r2SCAN+rVV10 run on Se3S (C2) finished: cell volume per atom = 26.3 A^3/atom
DFT-r2SCAN run on LiTiSiN3 (Cc) finished: magnetic moment = 0.00 μ_B/atom
r2SCANh run on Na2BaSr6Si2S7 (P21/m) finished: magnetic moment = 0.00 μ_B/atom
DFT-r2SCAN run on Sr3V2O7(O2) (#8) finished: formation enthalpy = -2.83 eV atom⁻¹
DFT-r2SCAN run on (010) OsSeS surface (#31) finished: surface energy σ = 1.43 J m-2
DFT-r2SCAN run on (010) Ba5NiCu4 surface (#63), no spin finished: electron work function = 2.31 eV
DFT-r2SCAN run on Ti2Zn2N (#164) finished: density = 6.00 g/cm^3, ΔE vs. competing phases = 23 meV atom⁻¹, cohesive energy Ec = 4.36 eV atom⁻¹, density of states at the Fermi energy = 0.40 per eV per atom
DFT-r2SCAN run on Ag8ZnAl7O16 (R-3m) finished: bulk modulus B = 170 GPa
r2SCAN+rVV10 run on Rb2SrTaO3N (Pc) finished: bulk modulus B = 65 GPa
r2SCAN+D4 run on HfGeTe4 (#36) finished: bulk modulus B = 26 GPa
DFT-r2SCAN run on Ti5Ta2Si2N10 (#166), no spin finished: formation enthalpy = -1.60 eV atom⁻¹
r2SCAN+rVV10 run on Cu2ReCl6 (#34) finished: magnetic moment = 0.00 μ_B/atom